First-principles data

HSE06 hybrid DFT predicts that W substituting for In in phi-AgIn2 (space group I4/mcm) (1 in 16) has a substitution energy of 3.90 eV.

r2SCAN meta-GGA predicts that Zr-site Ti (Ti_Zr) in PdPtZr₆ (space group No. 200) (1 in 24) has a substitution energy of 0.08 eV.

GAM gives Zn-site Hg (Hg_Zn) (site 2 of 3) in CaMg₂Zn₉ (space group No. 12) (1 in 27) (remark: doubtful: it includes the strain energy of another functional's geometry) a substitution energy of 0.73 eV.

r2SCAN+D3(BJ) predicts that Se substituting for P (site 2 of 4) in In4GaP4Sb (space group Cm) (1 in 12) has a substitution energy of 0.33 eV.

HSE06 hybrid DFT gives Mo-site Re (Re_Mo) in Cr₄MoNb (space group No. 216) (1 in 4) (remark: doubtful: it includes the strain energy of another functional's geometry) a substitution energy of -0.29 eV.

optB88-vdW predicts that Pd-site As (As_Pd) in GeNiPd (space group No. 129) (1 in 8) (remark: doubtful: it includes the strain energy of another functional's geometry) has a substitution energy of 2.30 eV.

GGA-PBEsol predicts that In-site W (W_In) in rock-salt InTe (1 in 16) has a substitution energy of 2.05 eV.

vdW-DF-C09 predicts that Ir-site Ru (Ru_Ir) in IrNi₂Zn₄ (space group No. 139) (1 in 4) (remark: doubtful: it includes the strain energy of another functional's geometry) has a substitution energy of 0.42 eV.

r2SCAN-L predicts that vanadium-site Mo (Mo_V) in B₂CrV (space group No. 38) (1 in 7) (remark: doubtful: it includes the strain energy of another functional's geometry) has a substitution energy of 1.04 eV.

r2SCAN+SOC predicts that Cl-site F (F_Cl) in ClCs₂I₅Nb (space group No. 107) (1 in 4) (remark: doubtful: it includes the strain energy of another functional's geometry) has a substitution energy of -1.96 eV.

r2SCAN meta-GGA predicts that Pt-site Au (Au_Pt) in Ir₂La₆NiPt (space group No. 146) (1 in 4) has a substitution energy of 0.96 eV.

HSE06 hybrid DFT gives Ag substituting for Au in Pt3Au2 (space group P-3m1) (1 in 14) (remark: doubtful: it includes the strain energy of another functional's geometry) a substitution energy of -0.27 eV.

GGA-PBEsol gives vanadium-site Ta (Ta_V) in Ni₃Se₄V (space group No. 215) (1 in 4) a substitution energy of 0.27 eV.

GGA-PBEsol gives Ba-site Ce (Ce_Ba) in Ba₂CuO₃ (space group No. 71) (1 in 10) a substitution energy of -2.12 eV.

rVV10 gives Cl substituting for Se (6-fold site) in Sb2SeTe2 (space group P-1) (1 in 6) a substitution energy of -0.56 eV.

vdW-DF2 gives Ca-site K (K_Ca) in titanite-type CaGe₂O₅ (space group No. 15) (1 in 4) (remark: doubtful: it includes the strain energy of another functional's geometry) a substitution energy of 5.19 eV.

r2SCAN meta-GGA gives Sb substituting for Bi in Pt9In2Bi (space group P4/mmm) (1 in 4) a substitution energy of -0.67 eV.

PET-MAD-S 1.6 (machine-learned potential) gives Ge-site In (In_Ge) (site 3 of 4) in Ge₇Si₃ (space group No. 119) (1 in 21) a substitution energy of 0.43 eV.

DFT-LDA predicts that Te substituting for S (site 5 of 5) in HgZn5S5Se (space group P3m1) (1 in 20) (remark: doubtful: it includes the strain energy of another functional's geometry) has a substitution energy of 1.33 eV.

SOGGA gives Au-site Hg (Hg_Au) (7-fold site) in Au₂Bi₂Sn (space group No. 2) (1 in 12) (remark: doubtful: it includes the strain energy of another functional's geometry) a substitution energy of 0.20 eV.

PET-OMat-S (machine-learned potential) gives Pb substituting for Bi in Cs2InBiI6 (space group R-3) (1 in 4) a substitution energy of -0.48 eV.

PET-OMat-S (machine-learned potential) gives Ag-site Pt (Pt_Ag) in AgAl₄Cu₃La₂ (space group No. 115) (1 in 4) a substitution energy of -1.81 eV.

HSE06 hybrid DFT gives Te-site Br (Br_Te) in As₂Sc₃Te (space group No. 194) (1 in 8) a substitution energy of 0.62 eV.

MACE-MPA-0+D3(BJ) (machine-learned potential) predicts that Al-site Hg (Hg_Al) in AlAs₃Ga₃P (space group No. 7) (1 in 4) has a substitution energy of 1.07 eV.

r2SCAN meta-GGA predicts that P substituting for O (site 5 of 6) in Bi2Ti4O11 (space group P-1) (1 in 22) has a substitution energy of 7.11 eV.

r2SCAN+rVV10 predicts that Co substituting for Mn in MnFeRh4Al2 (space group P4/mmm) (1 in 4) has a substitution energy of 1.24 eV.

GGA-PBEsol predicts that Sc substituting for In in Bi2Te3-type In2Te3 (space group R-3m) (1 in 14) (remark: doubtful: it includes the strain energy of another functional's geometry) has a substitution energy of -1.96 eV.

PET-OMat-S (machine-learned potential) predicts that Zn-site In (In_Zn) in Hg₂LaZn (space group No. 225) (1 in 8) has a substitution energy of -0.61 eV.

r2SCAN+D3(BJ) predicts that Te-site I (I_Te) (site 2 of 4) in HfSe₂Te₂Ti (space group No. 156) (1 in 12) has a substitution energy of -0.41 eV.

r2SCAN+rVV10+SOC predicts that P-site Se (Se_P) in As₂In₄PSb (space group No. 115) (1 in 4) has a substitution energy of -0.02 eV.

r2SCAN meta-GGA gives Ir substituting for Nb (6-fold site) in CsSr2Nb3O10 (space group P4/mmm) (1 in 6) (remark: doubtful) a substitution energy of 7.69 eV.

r2SCAN meta-GGA predicts that Si substituting for P in KInP2S7 (space group C2) (1 in 6) has a substitution energy of -0.08 eV.